DFT (r2SCAN) gives triclinic ZnV7O17 (P-1, triclinic) a highest magnetic moment on any atom of 0.66 μ_B, a magnetic polarization J of 0.00 T and a magnetic energy difference ΔE = E_other − E_FM (lowest-energy other order) of -1 meV per magnetic atom. r2SCAN+U predicts that tetragonal Ba3CaLaFe5O13 (P4/mmm, tetragonal) has a highest magnetic moment on any atom of 3.87 μ_B, a magnetic polarization J of 0.00 T and a magnetic energy difference ΔE = E_other − E_FM (lowest-energy other order) of -252 meV per magnetic atom. DFT (r2SCAN) predicts that tetragonal NiRe2O6 (P42/mnm, tetragonal) has a highest magnetic moment on any atom of 1.46 μ_B, a magnetic polarization J of 0.00 T, an abs(P(E_F)) of 0.00 % and a magnetic energy difference ΔE = E_other − E_FM (lowest-energy other order) of -73 meV per magnetic atom. DFT (r2SCAN) predicts that LiZr3Al2N (Fd-3m) (remark: the magnetic order is undecided) has a highest magnetic moment on any atom of 0.06 μ_B, a magnetic polarization J of 0.05 T, an abs(P(E_F)) of 22 % and a magnetic energy difference ΔE = E_other − E_FM (lowest-energy other order) of 0.0 meV per magnetic atom. r2SCAN+U predicts that NiTe2O5 (C2/c) has a highest magnetic moment on any atom of 1.70 μ_B, a magnetic polarization J of 0.00 T and a magnetic energy difference ΔE = E_other − E_FM (lowest-energy other order) of -3 meV per magnetic atom. r2SCAN+U gives SrMn4(PO4)6 (C2) a highest magnetic moment on any atom of 2.52 μ_B, a magnetic polarization J of 0.00 T and a magnetic energy difference ΔE = E_other − E_FM (lowest-energy other order) of -10 meV per magnetic atom. DFT (r2SCAN) predicts that monoclinic Mg2Cr8Ir4Pd9Ag (Pm, monoclinic) has a highest magnetic moment on any atom of 3.12 μ_B, a magnetic polarization J of 0.00 T, an abs(P(E_F)) of 0.00 % and a magnetic energy difference ΔE = E_other − E_FM (lowest-energy other order) of -264 meV per magnetic atom. DFT (r2SCAN) predicts that trigonal Hf4H (P3m1, trigonal) has a highest magnetic moment on any atom of 0.04 μ_B, a magnetic polarization J of 0.05 T and an abs(P(E_F)) of 7 %. DFT (r2SCAN) gives tetragonal FeNi4Al (P4/mmm, tetragonal) a highest magnetic moment on any atom of 3.03 μ_B, a magnetic polarization J of 0.79 T, an abs(P(E_F)) of 57 % and a magnetic energy difference ΔE = E_other − E_FM (lowest-energy other order) of 11 meV per magnetic atom. DFT (r2SCAN) predicts that orthorhombic RbFeO3 (Pnma, orthorhombic) has a highest magnetic moment on any atom of 1.82 μ_B, a magnetic polarization J of 0.00 T and a magnetic energy difference ΔE = E_other − E_FM (lowest-energy other order) of -89 meV per magnetic atom. r2SCAN+U predicts that triclinic MgFe5V6O24 (P1, triclinic) (remark: the magnetic order is undecided) has a highest magnetic moment on any atom of 3.96 μ_B, a magnetic polarization J of 0.00 T and a magnetic energy difference ΔE = E_other − E_FM (lowest-energy other order) of -7 meV per magnetic atom. DFT (r2SCAN) predicts that CsRh10Al8Te2 (Amm2) (remark: the magnetic order is undecided) has a highest magnetic moment on any atom of 0.09 μ_B, a magnetic polarization J of 0.01 T, an abs(P(E_F)) of 11 % and a magnetic energy difference ΔE = E_other − E_FM (lowest-energy other order) of 1 meV per magnetic atom.